First-principles data

Q: What does rev-vdW-DF2 give for Ba$_2$Ga$_2$Al$_2$Se$_7$S (space group No. 8)?
A: The formation enthalpy is -1.25 eV/atom.